First-principles data

With r2SCAN, we obtain for Ir$_{4}$YMg (space group F$\bar{4}$3m) a ΔE$_{f}$ of -0.59 eV atom⁻¹.
Calculations on PdLi$_{5}$ (space group P$\bar{6}$2m) with PET-MAD-S 1.6 (machine-learned potential) yield a ΔE$_{f}$ of -0.17 eV atom⁻¹.
With HSE06, we obtain for LiCuSc2Te4 (space group I-42m) a D$_{calc}$ of 4.333 g/cm^3, an average nearest-neighbor distance of 2.700 Å, a lattice parameter a of 6.384 Å, a c lattice constant of 12.62 Å and a mean bond length between the Te site and its 4 nearest neighbours of 2.755 Å.
Calculations on B2 CoTi with r²SCAN+SOC yield a total magnetic moment per atom of 0.44 μB/atom.
With HSE12s, we obtain for ordered PbS$_{0.2}$Se$_{0.8}$ (space group C2/m) a computed band gap E$_{g}$ of 0.70 eV.
With r2SCAN, we obtain for Pd2P (space group Fm-3m) a density of electronic states g(E) within roughly 0.2 eV on either side of the Fermi level of 0.643 states/eV per atom, a ⟨v$_{F}$⟩ of 6.116 10⁵ m/s, a G$_{VRH}$ of 39.58 GPa, an aggregate Young's modulus Y (VRH) of 110.1 GPa, a C11 of 217.3 GPa and a C12 of 144.8 GPa.
Calculations on C$_{2}$HgN$_{2}$ (space group I$\bar{4}$2d) (under 1 GPa pressure) with r²SCAN+D3(BJ) yield a lowest Γ-point phonon frequency excluding acoustic modes (imaginary reported as negative) of 40.73 cm-1.
With r2SCAN, we obtain for ordered Ti$_{0.25}$Zr$_{0.75}$N (space group Pmmm) an atomic volume of 11.5 Å³/atom.
With r2SCAN, we obtain for AlCoGe (space group P4/nmm) ((110) plane strained biaxially by +2%, remaining dimensions unchanged) a total magnetic moment per atom of 0.20 μB/atom.
Calculations on BaRuAs (space group P4/nmm) (+2% biaxial strain in the (001) plane, other dimensions held) with OFR2 yield a density of electronic states g(E) within roughly 0.2 eV on either side of the Fermi level of 0.653 states/eV per atom, a strain energy of 8.993 meV/atom and a half-trace of the in-plane stress tensor (compression negative) of 2.540 GPa.
Calculations on KCaI2Br (space group Cmcm) with PET-OMat-S+D3(BJ) (machine-learned potential) yield an atomic volume of 36.5 Å³/atom.
Calculations on SnMg$_{3}$SrN$_{4}$ (space group Cm) with r2SCAN yield an electron effective mass of 0.21 m₀.
With rVV10, we obtain for ordered Zr$_{0.5}$Ti$_{0.5}$SeS (space group P2/m) an atomic volume of 22.8 Å³/atom.
With PBEsol, we obtain for Ta3Nb5 (space group P4/mmm) an incompressibility of 193 GPa.
Calculations on Al$_{2}$Pt$_{2}$La (space group P4/mmm) with r2SCAN yield a room-temperature resistivity of 24.1 μΩ cm.
Calculations on SrCo2Al9 (space group P6/mmm) with HSE06 yield a density of electronic states g(E) within roughly 0.4 eV on either side of the Fermi level of 0.127 states/eV per atom.